Simulation summary

[r2SCAN] AlAu4LaMg2 [R-3m, no. 166]: intensity reflection coefficient at 450 nm = 70 %, intensity reflection coefficient at 550 nm = 62 %, intensity reflection coefficient at 633 nm = 65 %, intensity reflection coefficient at 650 nm = 65 %
[r2SCAN] TaIrAl [P-62m]: NN Ir–Al separation = 2.59 Å, NN Ta–Ir separation = 2.76 Å
[r2SCAN] Ag2Mg4Zn3 [P-3m1, no. 164] (remark: metallic, and in good metals electrons carry most of the heat): B/G = 2.63, speed of sound (longitudinal) = 4.19 km/s, shear sound velocity = 2.10 km/s, v_m = 2.36 km/s, characteristic Debye temperature Θ = 271 K, minimum lattice thermal conductivity = 0.70 W/m·K
[r2SCAN] Hf3Ru4Sb [R-3m, no. 166]: number of electrons in occupied 5d states per Hf atom = 2.9, barycentre of the filled part of the Hf 5d band referenced to the Fermi energy = -3.51 eV, number of electrons in occupied 4d states per Ru atom = 7.5, barycentre of the filled part of the Ru 4d band referenced to the Fermi energy = -3.13 eV, number of electrons in occupied 5s states per Sb atom = 1.4, barycentre of the filled part of the Sb 5s band referenced to the Fermi energy = -11.53 eV